Simulation summary

[optB88-vdW//rev-vdW-DF2] reaction Mo(C2H5)Cp2Cl* → Mo(C2H4)Cp2Cl* + H* on Mo(110) (remark: the same calculation in rev-vdW-DF2 missed its lab check; an adsorbate's ring lies on the surface, and has nearly left its metal; the barrier may be far too high, as the path may not begin at the reactant's lowest pose): activation barrier from the adsorbed reactant = 0.53 eV
[r2SCAN+rVV10//rev-vdW-DF2] the reaction Rh(EtCp)(cod)* → Rh(cyclo[CH2CH2CHCHCH2CHCHCH])(EtCp)* + H* on Rh(211) precovered with 7.9 O per nm², 1.78 nm² cell, cod: 1,5-cyclooctadiene (remark: the same calculation in rev-vdW-DF2 missed its lab check on clean surfaces' barriers; the layer rearranges into a higher form than its reference, and a lower one may exist; the slab's lower magnetic state isn't used): activation barrier from the adsorbed reactant = 0.82 eV, energy of the transition state relative to the gas-phase reactant = -1.06 eV
[r2SCAN+rVV10//rev-vdW-DF2] reaction Ru(PhEt)(chd)* → Ru(chd)* + PhEt* on Ru(0001) precovered with 3.8 NH per nm², 1.59 nm² cell, PhEt: ethylbenzene, chd: 1,3-cyclohexadiene (remark: the same calculation in rev-vdW-DF2 missed its lab check on clean surfaces' barriers): activation barrier from the adsorbed reactant = 1.21 eV
[rev-vdW-DF2] reaction IrCp(CO)2* → Ir(cyclo[CCHCHCHCH])(CO)2* + H* on Ir(111) (remark: this method missed its lab check; an adsorbate's ring lies on the surface, and has nearly left its metal): activation barrier from the adsorbed reactant = 0.69 eV